DFT results

Calculations on Ti4Zn (I4/mmm) (+2.4% biaxial strain in the (100) plane) with DFT (PBEsol) yield a density of states within about 0.2 eV of the Fermi level of 1.179 states/eV per atom, an energy relative to the unstrained cell of 9.474 meV/atom and a mean in-plane stress, positive in tension of 4.089 GPa.

With MS2, we obtain for YCo2Si2 (I4/mmm) (on the lattice of YAu2Si2) a density of states within about 0.2 eV of the Fermi level of 0.613 states/eV per atom, a spin polarisation near the Fermi level of -2.81 % and a largest spin moment on one atom of 1.051 μB.

Calculations on Hf3BN2 (Immm) (-2.25% biaxial strain in the (001) plane, other dimensions held) with DFT (r2SCAN) yield a density of states within about 0.2 eV of the Fermi level of 0.212 states/eV per atom, an energy relative to the unstrained cell of 24.64 meV/atom and a mean in-plane stress, positive in tension of -14.97 GPa.

Calculations on PdAuIn4 (P4/mmm) with DFT (r2SCAN) yield a density of states within about 0.2 eV of the Fermi level of 0.321 states/eV per atom.

Calculations on Ru3Ir2Ag (P3m1) with r²SCAN+rVV10 yield a density of states within about 0.2 eV of the Fermi level of 0.925 states/eV per atom.

With DFT (r2SCAN), we obtain for Co2HfSi2 (I4/mmm) a density of states within about 0.2 eV of the Fermi level of 0.423 states/eV per atom.

With OFR2, we obtain for RuNiCuAl2 (I4mm) (+2.4% uniaxial strain along [110], other dimensions held) a density of states within about 0.2 eV of the Fermi level of 0.455 states/eV per atom.

With rVV10, we obtain for WZrS2Se2 (P3m1) (-0.8% biaxial strain in the (0001) plane) a density of states within about 0.2 eV of the Fermi level of 0.291 states/eV per atom, an energy relative to the unstrained cell of 1.681 meV/atom and a mean in-plane stress, positive in tension of -1.579 GPa.